tetragonal Yb-Co-In compound YbCoIn₅ in P4/mmm by DFT-r2SCAN => volume-normalised absorption cross-section of a small spherical particle in water over 400–700 nm 11 μm²/μm³, volume-normalised absorption cross-section of a small spherical particle in water over 700–1350 nm 3.3 μm²/μm³
Mg6Au5Ge in Cmmm by DFT-r2SCAN => Im ε_inter at ħω = 3 eV 3.1, Im ε_inter at ħω = 5 eV 3.6
NaTcCl4 in P-1 by r2SCAN+rVV10 => EFG V_zz (Na) -0.22 ×10²¹ V/m², EFG asymmetry parameter η at the Na site 0.97, absolute value of the nuclear quadrupole coupling constant of sodium 0.545 MHz, highest-frequency Na NQR line 0.313 MHz, EFG V_zz (Tc) 22.9 ×10²¹ V/m², EFG asymmetry parameter η at the Tc site 0.03
NiPtAl in I4mm by DFT-r2SCAN => avg. Bader charge (Ni) -0.80 e, avg. Bader charge (Pt) -1.31 e, avg. Bader charge (Al) 2.11 e